Simulation summary

Q: What does r2SCAN+rVV10 give for P_S defect in a free-standing 1T-HfS<sub>2</sub> monolayer?
A: The most stable charge with Fermi level in mid gap is -1 e.